First-principles data

We ran PBEsol on HSE06 geometries on the complex formed by Ga substituting for Al and Si substituting for Al in α-Al₂O₃ [R3̄c, No. 167] (charge 0, spin 1/2, about C3 symmetry, nucleus: Ga with 3 O at 1.96 Å, part of the defect and with the most spin) (remark: this charge is never the stable one) and found that its e²qQ/h for ⁶⁹Ga is 34.0 MHz and its site spin magnetisation (Voronoi-cell integration) is 0.391 electrons.
We ran r2SCAN+rVV10 on Pd_6/β-Si₃N₄(0001) (bare surface) (lowest in energy among the heaped or upright isomers) (remark: the surface is metastable, as it has a lower form) and found that its shortest Pd-Pd bond length in the cluster is 2.61 angstrom, its shortest bond length to surface N is 2.02 angstrom, its sum of the Bader charges of the cluster atoms is -0.14 e, its Hirshfeld-partitioned net spin moment on the supported cluster is 0.0 Bohr magnetons and its cluster adhesion energy referenced to the unrelaxed gas-phase cluster in its supported shape (positive means bound) is 15.30 eV.
We ran PBE0-D3(BJ)//ωB97X-D3(BJ) on the gas-phase oxidative addition Ru(chd)(CO)2 + H2S → RuH(chd)(SH)(CO)2 (chd: 1,3-cyclohexadiene) (remark: the same calculation in ωB97M-V missed its lab check on activation energies) and found that its singlet TS enthalpy relative to isolated reactants (T = 298 K) is -34.3 kJ/mol.
We ran TASK on V_O near an interface of HfO₂/SiO₂/Si(001) (0.9 Å into amorphous HfO₂ from interface 3 (the second SiO₂/HfO₂ interface), site bonded to 2 Hf + 1 Si) (remark: one site in one model; shallow levels aren't counted; includes a wider rearrangement of the stack; its rebonding leaves an atom further out short of a bond; a lower structure may be missing) and found that its ground-state charge state in the p-type limit (EF at the Si VBM) is 2 e and its q(EF = EC), Si is 0.00 e.
We ran PBEsol ΔSCF on r2SCAN+rVV10 geometries on a C atom (bonded to H and C, and to Ti of the surface; one of 2 alike) of intact adsorbed C2H2 on bare TiN(100) surface (surface coverage 0.86 nm⁻²) (remark: not checked against measurements) and found that its C 1s CLS (ref. C bonded to H and C in gaseous C₂H₂, work function of the adsorbate-free surface added) is -6.08 eV.
When Pt substituting for Sr in cubic perovskite SrTiO₃ is calculated with DD-RSH-CAM (remark: not converged with the cell's size; spin-orbit coupling matters here, and is left out; less sure for a partly filled d or f shell; an unsure finite-size correction; the carriers may be the host's own; a charge may not be stable), the (5+/6+) CTL above the VBM is 0.58 eV and the (5+/6+) CTL below the CBM is 3.69 eV.
When IrCl(CO)₃* → Ir(CO)₃* + Cl* on Al/Ir-terminated IrAl(110) with 3.9 preadsorbed C₂H₅ per nm² (slab area 1.02 × 10⁻¹⁴ cm² per cell) is calculated with RPBE//rev-vdW-DF2 (remark: the saddle has no imaginary mode on a rigid slab; any barrier to entering the layer is left out), the transition-state energy referenced to the vapour-phase reactant is -0.02 eV.
We ran DFT (r2SCAN) on cleavage on the (111) plane of BN [F4̄3m, No. 216] (split across an interplanar gap of 1.56 Å, exposing boron on one face and nitrogen on the opposite face) and found that its broken-bond density is 17.7 per nm² and its longitudinal elastic constant normal to the plane is 1007 GPa.
When an added N atom (bonded to 2 Si at 1.65 Å with an angle of 135°; 4.4 Å into the amorphous SiO2 from the electrode's outer plane) at N on O's site (4.4 Å into the amorphous SiO2 from the electrode's outer plane) in a stack of amorphous SiO2 between Ru(0001) electrodes with 1.1 more O per nm² is calculated with r2SCAN ΔSCF (remark: atoms' shifts narrowly missed their lab check; one small model of the interface; the oxide's binding energies are probably too high), the N 1s core-electron binding energy (CEBE) from the Fermi level, with one-line calibration to experiment is 394.24 eV.
We ran HSE06 on r2SCAN geometries on an O atom (bonded to 1 Ga and 3 Zn; 3.17 Å from the defect) at an O vacancy (charge +2; the missing O was bonded to 2 Ga and 1 Zn; nearest metals Zn at 1.5 Å, Ga at 2.1 Å, Ga at 2.9 Å, Zn at 3.1 Å and Ga at 3.3 Å) in amorphous Ga-Zn mixed oxide with a molar Ga-to-Zn ratio of 1:1 (remark: such values missed their lab check; a learned potential made the glass; includes a lasting rearrangement of the glass) and found that its ¹⁷O quadrupole coupling constant (C_Q) is 3.16 MHz.
When planar-constrained hexagonal h-GaN with 25% of the cations replaced by Sr and 25% by Ti (zero external stress, random alloy modelled by one Ga₂₄Sr₁₂Ti₁₂N₄₈ SQS) is calculated with r2SCAN+rVV10, the effective coordination number around N is 3.0 and the d_mean(N), bond length is 1.970 angstrom.
When IrSi [Pnma, No. 62] (MnP-type phase, cell edges b < a < c, stretched along [010] with zero transverse and shear stresses) is calculated with DFT (r2SCAN) (remark: past the first instability in r2SCAN), the effective elastic modulus of the slowest sound wave at tensile strain ε = 17.5% is -172.3 GPa, the effective elastic modulus of the slowest sound wave at tensile strain ε = 20% is -74.9 GPa, the effective elastic modulus of the slowest sound wave at tensile strain ε = 22.5% is -13.4 GPa and the effective elastic modulus of the slowest sound wave at tensile strain ε = 25% is -56.3 GPa.